DFT results

1. monoclinic Fr₂NiI₄ (francium nickel iodide) in P2₁/m: r2SCAN+U+rVV10 nearest neighbours (Ni–I) 2.59 Å, nearest neighbours (Fr–I) 3.87 Å
2. Ti3Pd4Sb4 in Pm: r2SCAN states at Fermi level with spin-orbit coupling 0.27 per eV per atom